ZnInGaO4 (R3m), Ag on Zn's site, ordered model, charge +1 / GGA-PBEsol (remark: its small supercell probably lowers the symmetry) / 5th shortest Ag–O interatomic distance: 2.18 Å / bond-stretching force constant k between Ag and its 5th closest O atom: 3.1 eV/Å²